{"compound": "Mo3V4 (0001) surface", "space_group": "R-3m", "system": "12.4 Å slab", "method": "LDA", "electronic DOS in a window of about ±0.2 eV centered on the Fermi energy [states/eV per atom]": 0.965}
{"compound": "RuCoNi", "space_group": "I4mm", "system": "(110) surface, 10.8 Å film", "method": "HSE03", "electronic DOS in a window of about ±0.2 eV centered on the Fermi energy [states/eV per atom]": 0.456, "spin polarization P close to the Fermi level [%]": -23.99, "maximum atom-resolved spin moment [μ_B]": 2.387}
{"compound": "TiTaMo2", "space_group": "P4mm", "system": "(110) surface, 4.4 Å film", "method": "GGA-PBEsol", "electronic DOS in a window of about ±0.2 eV centered on the Fermi energy [states/eV per atom]": 1.609}
{"compound": "NbTi5 (110) surface", "space_group": "Amm2", "system": "7.8 Å slab", "method": "MS0", "electronic DOS in a window of about ±0.2 eV centered on the Fermi energy [states/eV per atom]": 1.239}
{"compound": "Mg3Pd3Ga2", "space_group": "Cmcm", "system": "(001) surface, 6.5 Å film", "method": "HSE03", "remark": "doubtful", "electronic DOS in a window of about ±0.2 eV centered on the Fermi energy [states/eV per atom]": 0.250}
{"compound": "AlIn2Sc5 (100) surface", "space_group": "I4/mmm", "system": "4.5 Å slab", "method": "LDA", "electronic DOS in a window of about ±0.2 eV centered on the Fermi energy [states/eV per atom]": 1.372}
{"compound": "TiV3", "space_group": "P4/nmm", "method": "HSE03", "electronic DOS in a window of about ±0.2 eV centered on the Fermi energy [states/eV per atom]": 1.378}
{"compound": "GaZr2 (10-10) surface", "space_group": "P63/mmc", "system": "16.7 Å slab", "method": "GGA-PBEsol", "electronic DOS in a window of about ±0.2 eV centered on the Fermi energy [states/eV per atom]": 1.177}
{"compound": "Ag4LaMg5 (110) surface", "space_group": "P4/mmm", "system": "9.3 Å slab", "method": "GGA-PBEsol", "electronic DOS in a window of about ±0.2 eV centered on the Fermi energy [states/eV per atom]": 0.557}
{"compound": "BaPd2Sb2", "space_group": "P4/nmm", "method": "HSE12s", "electronic DOS in a window of about ±0.2 eV centered on the Fermi energy [states/eV per atom]": 0.435}
{"compound": "Al2NY6", "space_group": "Fm-3m", "method": "LDA", "electronic DOS in a window of about ±0.2 eV centered on the Fermi energy [states/eV per atom]": 0.723}
{"compound": "SiTaW", "system": "(010) slab, ~9 Å thick ({100} of the parent tetragonal lattice)", "method": "LDA", "electronic DOS in a window of about ±0.2 eV centered on the Fermi energy [states/eV per atom]": 0.871}
{"compound": "Mg4NiRh", "space_group": "P4/mmm", "method": "r²SCAN", "remark": "doubtful", "electronic DOS in a window of about ±0.2 eV centered on the Fermi energy [states/eV per atom]": 0.374}
{"compound": "SeTi (11-20) surface", "space_group": "P-6m2", "system": "11.8 Å slab", "method": "HISS", "electronic DOS in a window of about ±0.2 eV centered on the Fermi energy [states/eV per atom]": 0.180}
{"compound": "FePt3", "space_group": "I4/mmm", "observed": "FePt3 (Pm-3m): ordered moment 3.3 μB (for Fe)", "method": "OFR2", "electronic DOS in a window of about ±0.2 eV centered on the Fermi energy [states/eV per atom]": 1.000, "Fermi velocity averaged over the Fermi surface [10⁵ m/s]": 2.798, "spin polarization P close to the Fermi level [%]": -3.10, "maximum atom-resolved spin moment [μ_B]": 3.243}
{"compound": "CoRu7", "space_group": "P-6m2", "method": "HSE06", "electronic DOS in a window of about ±0.2 eV centered on the Fermi energy [states/eV per atom]": 0.632, "spin polarization P close to the Fermi level [%]": -3.82, "maximum atom-resolved spin moment [μ_B]": 2.178}
{"compound": "CdLaPd", "space_group": "P-62m", "method": "MGGAC", "electronic DOS in a window of about ±0.2 eV centered on the Fermi energy [states/eV per atom]": 0.683}
{"compound": "AuCuPd4", "system": "(110) slab, about 12 Å thick, with lithium in place of the outermost gold", "method": "GGA-PBEsol", "electronic DOS in a window of about ±0.2 eV centered on the Fermi energy [states/eV per atom]": 1.319}
{"compound": "ClCuI (100) surface", "space_group": "P-1", "system": "12.0 Å slab", "method": "r²SCAN", "electronic DOS in a window of about ±0.2 eV centered on the Fermi energy [states/eV per atom]": 0.924}
{"compound": "Hf2N3Ti2", "space_group": "C2/m", "method": "optB88-vdW", "electronic DOS in a window of about ±0.2 eV centered on the Fermi energy [states/eV per atom]": 0.451}
{"compound": "Hf5Pd3", "space_group": "P4/mmm", "method": "r2SCAN+SOC", "electronic DOS in a window of about ±0.2 eV centered on the Fermi energy [states/eV per atom]": 0.713}
{"compound": "Zr2BN", "space_group": "Cmcm", "system": "(001) surface, 9.5 Å film", "method": "r²SCAN", "electronic DOS in a window of about ±0.2 eV centered on the Fermi energy [states/eV per atom]": 0.416}
{"compound": "Au3Ba4", "system": "(10-11) slab, about 9 Å thick, with lanthanum in place of the outermost barium", "method": "GGA-PBEsol", "electronic DOS in a window of about ±0.2 eV centered on the Fermi energy [states/eV per atom]": 0.955}
{"compound": "BaCo2N2", "system": "(101) film, about 8 Å thick (on the ordered crystal's own axes), with Zn for the outermost Co", "method": "BEEF-vdW", "electronic DOS in a window of about ±0.2 eV centered on the Fermi energy [states/eV per atom]": 0.388, "spin polarization P close to the Fermi level [%]": -7.08, "maximum atom-resolved spin moment [μ_B]": 0.365}
{"compound": "In3Ru", "system": "(100) slab, with a thickness of about 7 Å", "method": "GGA-PBEsol", "electronic DOS in a window of about ±0.2 eV centered on the Fermi energy [states/eV per atom]": 0.536}
{"compound": "LaSb6Y5 (010) surface", "space_group": "C2/m", "system": "6.5 Å slab", "method": "r²SCAN", "electronic DOS in a window of about ±0.2 eV centered on the Fermi energy [states/eV per atom]": 0.457}
{"compound": "TiIrO4", "space_group": "I41md", "system": "(110) surface, 6.9 Å film", "method": "v2-sregTM", "electronic DOS in a window of about ±0.2 eV centered on the Fermi energy [states/eV per atom]": 0.630}
{"compound": "Ni4Sn6Y (100) surface", "space_group": "I-42m", "system": "10.1 Å slab", "method": "GGA-PBEsol", "electronic DOS in a window of about ±0.2 eV centered on the Fermi energy [states/eV per atom]": 0.580}
{"compound": "NiSc3Zn2 (010) surface", "space_group": "Cmmm", "system": "13.7 Å slab", "method": "MS-PBEl", "remark": "doubtful", "electronic DOS in a window of about ±0.2 eV centered on the Fermi energy [states/eV per atom]": 0.744}
{"compound": "NaCl-type CeO (001) surface", "system": "9.8 Å slab", "method": "r²SCAN", "electronic DOS in a window of about ±0.2 eV centered on the Fermi energy [states/eV per atom]": 1.622}
{"compound": "Zr2TiSi2", "space_group": "P4/mbm", "system": "(100) surface, 13.6 Å film", "method": "HISS", "electronic DOS in a window of about ±0.2 eV centered on the Fermi energy [states/eV per atom]": 0.587}
{"compound": "Ag2Cu4Ni (100) surface", "space_group": "I4mm", "system": "4.1 Å slab", "method": "GGA-PBEsol", "remark": "doubtful", "electronic DOS in a window of about ±0.2 eV centered on the Fermi energy [states/eV per atom]": 0.584, "spin polarization P close to the Fermi level [%]": -32.81}